{"formula": "cubic GaAs", "case": "Ga-vacancy pair (GaAs–VAs), charge 0, spin 1/2, about C1 symmetry, nucleus: As with 4 Ga at 2.40 to 2.51 Å, 3.8 Å from the atom with the most spin", "xc": "DD-PBE0 on HSE06 geometries", "remark": "the isotropic part lacks core polarization", "⁷⁵As isotropic hfcc [MHz]": 67.2, "⁷⁵As dipolar hyperfine coupling A_dip (A∥ = A_iso + 2A_dip) [MHz]": 18.8}